With HSE06, we obtain for tetragonal ZnInAlS4 (I-4, No. 82) ((100) biaxial strain, ε = +1.5%) a theoretical Eg^dir of 3.214 eV, a ΔE vs. the undeformed cell of 1.963 meV per atom and a mean in-plane normal stress in the tension-positive convention of 0.895 GPa.